{"formula": "Sc2InAl2N5", "sg": "Imm2", "xc": "LDA", "volume [Å³/atom]": 10.2}
{"formula": "BaCaTiRuO6", "sg": "Pmmm", "xc": "r²SCAN", "bulk modulus [GPa]": 191}
{"formula": "trigonal barium silicide (11-20) surface", "sg": "P-3m1", "case": "8.1 Å film", "xc": "RPBE+D3", "remark": "doubtful: it includes the strain energy of another functional's geometry", "surface energy [J/m2]": 0.50}
{"formula": "Hg2As3I", "sg": "C2/c", "xc": "PBE", "theoretical band gap [eV]": 0.63}
{"formula": "In2SbBi", "case": "Sn_Bi center (site 2 of 3) in a sheet, 1 in 6", "xc": "PBEsol", "lattice constant a [Å]": 4.766, "height between the outermost atoms [Å]": 13.41, "mean distance from the doped site to its 4 nearest neighbours [Å]": 3.130, "change in area per atom [%]": -0.194}
{"formula": "SrCaTe2 (110) surface", "sg": "P4/mmm", "case": "19.4 Å film", "xc": "r²SCAN", "surface energy [J/m2]": 0.33}
{"formula": "Fe2Co3Ga (110) surface", "sg": "P4/mmm", "case": "6.0 Å film", "xc": "PBEsol", "remark": "doubtful", "density of states within about 0.2 eV of the Fermi level [states/eV per atom]": 0.753}
{"formula": "IrCoPd2As2", "sg": "Pmn21", "xc": "PET-OMat-S (machine-learned potential)", "bulk modulus [GPa]": 162}